First-principles data

LDA predicts that Ruddlesden-Popper Ba3Hf2O7 ((001) film at +2% biaxial strain, space group Cmcm, the ideal Ruddlesden-Popper cell's axes a ≤ b) (remark: not checked against measurements; functionals give different space groups) has a unit cell parameter a of 4.206 Å, a b-axis lattice constant of 4.206 Å, a unit-cell edge length c of 21.179 Å, a V/f.u. of 187.33 Å³ and an average cation–anion–cation bond angle between linked octahedra of 175.9 °.

rev-vdW-DF2//r2SCAN+rVV10 predicts that gaseous AlFI2 (remark: only r2SCAN+rVV10 has a lab check's verdict) has a ΔE_dim per dimer, negative when the dimer is bound of -1.64 eV.

r2SCAN+rVV10 on rev-vdW-DF2 geometries predicts that an ordered monolayer of the alkyne C20H38 (R-C≡CH → RCC* + ½ H2, R = octadecyl) on Cu(111) (clean surface) (4.55 molecules/nm², 1 per cell) (remark: not checked against measurements) has a SAM formation energy per molecule vs the unfunctionalized surface and gas-phase precursor (negative if exothermic) of -2.41 eV and a work function of the surface without the monolayer of 4.96 eV.

ωB97M-V//ωB97X-D3(BJ) gives the gas-phase dissociation Zr(MeCp)Me(OMe)⁺ → Zr(MeCp)Me + OCH3⁺ (rearranged) (remark: not checked against measurements) a dissociation energy D_0 of 6.55 eV.

r2SCAN+rVV10 gives an Al atom (bonded to 3 C, and to O of the surface) of intact adsorbed AlEt3 on bare (-111) surface of monoclinic HfO2 (areal coverage of 0.76 per square nanometer) an Al-C bond length (min) of 1.98 Å, a max. Al-C bond distance of 2.11 Å, a r(Al_ads–O_surf) of 1.78 Å and a perpendicular height above the outermost heavy atom of the adsorbate-free substrate of 1.7 Å.

BEEF-vdW on rescaled rev-vdW-DF2 geometries gives Sb in place of one Co atom 0.1 Å below the Co/Si-terminated CoSi(100) surface (Sb relaxes off the site) (remark: the same calculation in rev-vdW-DF2 missed its lab check on pure metals; metastable, as the impurity lies lower away from the site; reference state: metastable, as a structure with a displaced host atom lies over 1 eV lower) a segregation energy E_seg with respect to the same type of site at a depth of 4.3 Å (negative if this site is favoured) of -5.20 eV.

PBE0-D3(BJ) predicts that the gas-phase reaction Sn(OEt)2 → Sn(OH)(OEt) + C2H4 has a size of the imaginary frequency along the reaction coordinate at the transition state of 1824 1/cm, a TS C-H bond distance (cleaving bond) of 1.453 Å, a TS O-C bond distance (cleaving bond) of 1.793 Å and a RTS(O-H) for bond formation of 1.210 Å.

rev-vdW-DF2//r2SCAN+rVV10 gives MeOH adsorbed on fluorinated rutile SnO2(110), with 4.7 terminal F and 4.7 bridging F per nm² (molecular adsorbate, areal density 0.78 nm⁻²) (remark: not checked against measurements; depends on the slab's thickness) an E_ads (negative for stable adsorption) of -0.68 eV.

RPBE predicts that a dangling bond of N3≡Ga• type near the Al0.25Ga0.75N(0001)/Al2O3 interface (0.9 Å into the Al0.25Ga0.75N from interface 1, the Ga face, (0001), of Al0.25Ga0.75N against Al2O3, total charge 0, reaction: Ga• + H2 → Ga-H + H) (remark: one path at one site in one model; not checked against measurements) has a barrier for the forward reaction of 0.69 eV, a reverse reaction barrier of 0.03 eV and a reaction energy (negative = exothermic) of 0.66 eV.

CCSD(T)//ωB97X-D3(BJ) predicts that the gas-phase ion-pair formation e⁻ + TeMe(SMe) → TeMe⁺ + SMe⁻ + e⁻ (remark: not checked against measurements) has an Eth (thermochemical, 0 K) of 8.65 eV.

HSE06 on r2SCAN geometries predicts that an In atom (bonded to 6 O; 3.83 Å from the defect) at interstitial H (charge -1; as H on metal; nearest metals Zn at 1.7 Å, Ga at 1.9 Å, In at 3.0 Å, In at 3.3 Å and Zn at 3.4 Å) in amorphous InGaZnO4 (remark: such values missed their lab check, which had only other elements; a learned potential made the glass; usually not the lowest form at this charge) has a ¹¹⁵In NMR quadrupolar coupling parameter C_Q of 161 MHz.

transition-state theory on HSE06-D3(BJ)//r2SCAN+rVV10 gives H2 adsorbed on β-Si3N4(0001) with 6.0 OH and 6.0 NH per nm², carrying the product of O-H* + MoCl5 → O-MoCl4* + HCl (1.50 nm² surface unit cell) (remark: not checked against measurements; the precursor's own reaction is doubtful; the slab has a lower form) a log10 of the molecular desorption rate constant in s⁻¹ at 150 °C of 12.0, a log10 of the molecular desorption rate constant in s⁻¹ at 250 °C of 12.0, a log10 of the molecular desorption rate constant in s⁻¹ at 350 °C of 11.9 and a log10 of the molecular desorption rate constant in s⁻¹ at 450 °C of 11.8.

HSE06 on r2SCAN+rVV10 geometries gives wurtzite AlN with B on 8.33% of the cation sites ((0001) film at +2% biaxial strain, one quasi-random Al44B4N48 cell, uniform polarization reversal through the layered hexagonal structure) (remark: not checked against measurements) a ferroelectric switching energy barrier of 283.8 meV per formula unit.

r2SCAN+rVV10 predicts that the etch step *AlF + HF(g) → *AlF-F + H (on 1 O) (HF splitting its H-F bond) on amorphous Al2O3 with 7.2 F per nm² (at a site with one Al that starts bonded to F at 1.78, O at 1.80, O at 1.88, O at 1.88 and O at 1.88 Å, 1.11 nm² cell) (remark: one patch of a glass that a learned potential made; one site of one small amorphous model; the surface is metastable, as it has a lower form) has a ZPE correction to Ea (adsorbed state → TS) of -0.05 eV, a ZPE correction to the transition-state energy relative to the separated reactants of 0.02 eV and a ZPE correction to the reactant adsorption energy of 0.07 eV.

LAK predicts that AuCu3-type In3Y (crystal structure from r2SCAN) has a vF (Fermi-surface average) of 9.73 ×10⁵ m/s.

rev-vdW-DF2 predicts that the band of the rock of BH2 bonded to two Si (one mode per cell) at the reacting site after the step BH3(g) + H* → BH2* + H2(g) (at a surface Si atom) on H-capped (001) face of silicon with 2×1 periodicity (2.4 nm² supercell) (remark: not checked against measurements; the product may have lower forms) has an IIR per cell (E ⊥ surface) of 0.0 km/mol.

r2SCAN+rVV10 gives the reaction Sn* + F* + CH4(g) → Sn(CH3)* + HF(g) at a top Sn atom (originally bonded to 6 F) on SnF4 surface with (001) orientation (surface unit cell of 1.65 nm²) (remark: not checked against measurements) a reaction energy for uptake of the ligand of 0.17 eV.

r²SCAN predicts that wurtzite GaN with Zn on 25% of the cation sites and Hf on 25% of the cation sites (stress-free, one quasi-random Ga24Zn12Hf12N48 cell) (remark: not checked against measurements) has a static dielectric tensor component ε11 = ε22 at constant strain (3 ∥ c) of 11.26 and a static dielectric tensor component ε33 at fixed strain of 15.47.

HSE06 predicts that N substituting for O in a TiN(001)/monoclinic HfO2(010)/TiN(001) stack carrying 7.5 extra O atoms per nm² (monoclinic HfO2 region, 10.0 Å away from the last atomic plane of the electrode at interface 1, bonded to 3×Hf, 9.4×10¹³ cm⁻²) (remark: one site in one model; far spins add noise; not checked against measurements) has an E_f at the electrode's EF (N2 and O2 molecule references) of 4.22 eV.

r2SCAN ΔSCF on HSE06 geometries gives an O atom (bonded to 1 H at 0.97 Å, 1 Ga at 1.86 Å and 1 In at 2.31 Å; bonded to the added H; 3.8 Å into the amorphous InGa3Zn2O8 from the interface) at a Ga vacancy with added 2 H (charge -1; 2.4 Å into the amorphous InGa3Zn2O8 from the interface) in a stack of amorphous Al2O3 on amorphous InGa3Zn2O8 (remark: atoms' shifts narrowly missed their lab check; one small model of the interface; includes a wider rearrangement of the stack) a ΔBE (O 1s, same atom, with defect minus without) of 0.95 eV.

r²SCAN predicts that Ga(i) in hexagonal La2O3 (lowest-energy structure on the migration pathway) (remark: a rival form or path lies close; not checked against measurements) has an Ω_rel for q = +1 with EF at the valence-band maximum of 18.1 Å³ and a V_rel (q = +1, EF = CBM) of 18.4 Å³.

rev-vdW-DF2 gives the reaction cyclo[C(C)CCHCHCH]* → cyclo[CCCHCHCH]* + C* on Al/Ni-terminated NiAl(110) (remark: not checked against measurements) a reaction energy with each species adsorbed separately of 0.21 eV.

r2SCAN+rVV10 predicts that the etch step (*O)2SiF2 + HF(g) + H2O(g) → (*O)SiF3 + *OH + H2O(g) (HF breaking the Si-O back bond, with H2O as the proton's relay) on α-quartz SiO2(0001) with 9.7 OH per nm², all in geminal Si(OH)2 pairs (surface unit cell of 1.44 nm²) (remark: not checked against measurements) has an E_coads of both molecules before reaction (negative if bound) of -1.36 eV, an energy change of reaction, separated reactants to products after desorption of -0.09 eV, a ΔE (separated reactants → separated products, best site) of -0.45 eV and a reaction energy from the separated reactants to the adsorbed products, before desorption of -0.76 eV.

r²SCAN gives Al-doped polar orthorhombic HfO2 (Pca2₁) with Al on 6.25% of cation sites, compensating vacancies on 1.56% of O sites, and the dopants filling adjacent cation planes normal to b in turn (relaxed lattice, Hf30Al2O63 simulation cell) (remark: not checked against measurements) an ε∞ (mean) of 4.58.

rev-vdW-DF2 predicts that an adlayer of OH on Ni/Si-terminated NiSi(111) (1.16 nm² cell) (remark: the surface itself rearranges) has an electron work function at a surface coverage of 12.1 nm⁻² of 5.00 eV and a q_Bader per adsorbate (average, 12.1 nm⁻²) of -0.80 e.

transition-state theory on optB88-vdW//r2SCAN+rVV10 gives the reaction RuO4 → RuO3* + O* at a full inhibitor layer of 3-hexyne (bound by hexyne → C6H9* + ½ H2; 3.2 per nm²) on bare (0001) face of ruthenium (at a gas pressure of 10 Pa, in a 1.57 nm² simulation cell) (remark: not checked against measurements; from a constrained structure, not a true saddle; its electronic state is in doubt; the top may be a constrained point on the way into the layer; with estimated vibrations) a log10 of the reverse rate constant in s⁻¹ at 250 °C of -10.8 and a log10 of the probability of reaction per gas-surface collision at 250 °C of 0.0.

r2SCAN+rVV10 gives antipolar o-ZrO2 (Pbca) with 6.25% Al cation substitution compensated by 1.56% vacancies on the O sublattice (polar-phase (001) in-plane lattice, ε∥ = -2%, this phase in its lowest-energy epitaxial orientation, single quasirandom Zr30Al2O63 supercell) a CN_eff(Al) of 4.8, a mean bond length at Al sites of 1.909 Å, a CN_eff(Zr) of 6.7, a mean bond length at Zr sites of 2.143 Å, a CN_eff(O) of 3.3 and a mean bond length at O sites of 2.123 Å.

r2SCAN+rVV10 + harmonic transition-state theory on rescaled r2SCAN geometries and vibrations gives diffusion of interstitial O in TaC (tantalum carbide) (Fm-3m) (at 1 bar O2, assuming a dilute solution and no compound formation) (remark: not checked against measurements) a log10 P (permeability in atoms/m/s, T = 100 °C) of -21.1, a log10 P (permeability in atoms/m/s, T = 400 °C) of -3.8 and a log10 P (permeability in atoms/m/s, T = 800 °C) of 4.3.

r2SCAN+rVV10 predicts that trimethylaluminum (TMA) on H-terminated Ge(110) (one H per top-layer Ge atom) (molecular adsorbate, areal density 0.74 nm⁻²) (remark: not checked against measurements) has an adsorption energy referenced to half a gas-phase Al2Me6 dimer of 0.08 eV.

r2SCAN + transition-state theory gives amorphous In2O3 with an O vacancy (mean over samples) (remark: a learned potential made the glass; not checked against measurements) an activation energy of diffusion for the defect in the +2 charge state, 100–400 °C of 1.09 eV.

rev-vdW-DF2 predicts that the TS for inward diffusion of N at W(110) (weakest-bound atom of a 5.3 atoms/nm² N adlayer (3 per supercell), between its preferred adsorption site and its preferred subsurface site in the top 2.15 Å, others still adsorbed) has a vibrational wavenumber of N in the frozen host (lower of two modes normal to the path) of 522 1/cm and a higher of the two N vibrational frequencies perpendicular to the path (host atoms fixed) of 763 1/cm.

ωB97M-V//r2SCAN+rVV10 gives CF3 adsorbed on Si0.5Ge0.5(100)-(2×1), with one H on each dimer atom (coverage 0.82 per nm², intact) (remark: not checked against measurements; one random arrangement of the alloy; at best metastable, as a reacted form is lower in r2SCAN+rVV10; a bond of the surface opens) an E_ads (negative for stable adsorption) of -1.21 eV.